Computed values

| formula | space group | case | functional | result |
|---|---|---|---|---|
| Sr-Ca compound Sr$_{2}$Ca | I4/mmm | (110) facet, 8.7 Å thick film | AM05 | workfunction 0.97 eV |
| W$_{2}$V$_{2}$BC$_{3}$ | Cm | - | r²SCAN | average distance from B to its 2 nearest neighbors 1.785 Å; average distance from C to its 2 nearest neighbors 2.020 Å |
| A15 AuV$_{3}$ | - | Lu$_{Au}$, site fraction 1/8 | r²SCAN | a-axis length 4.864 Å; ⟨d$_{NN}$⟩ (dopant site, 12-fold coordination) 2.778 Å; relative change in volume per atom 1.449 % |
| PtNbS$_{2}$Se$_{2}$ | Pm | - | HSEsol | theoretical bandgap energy 0.00 eV |